DFT results

[r²SCAN] BaAg2MnO6 (P21/m): net spin moment = 0.00 μ_B/atom
[r²SCAN] ZnGa2S4 (P-3m1): net spin moment = 0.00 μ_B/atom
[r²SCAN] HfFe3Co4 (Im-3m): net spin moment = 1.85 μ_B/atom
[r²SCAN] NbO₄Os (#88): net spin moment = 0.00 μ_B/atom
[r2SCAN+U] Fe3AsO6 (Cm): net spin moment = 0.00 μ_B/atom
[r2SCAN+U+rVV10] FeNb₂O₇ (#13): net spin moment = 0.00 μ_B/atom
[r²SCAN] N₃Nb₂Re (#189) (remark: the magnetic order is undecided): net spin moment = 0.00 μ_B/atom
[r²SCAN] Ti2GaSi (P4/mmm): net spin moment = 0.00 μ_B/atom
[r²SCAN] Br₄CCs₅ (#2): net spin moment = 0.00 μ_B/atom
[r²SCAN] Mn₉Nb₂Ti₅Zn₂ (#1) (remark: the magnetic order is undecided): net spin moment = 0.00 μ_B/atom
[r²SCAN] KNSn (#186): net spin moment = 0.00 μ_B/atom
[r²SCAN] BeNiTi₂ (#59): net spin moment = 0.30 μ_B/atom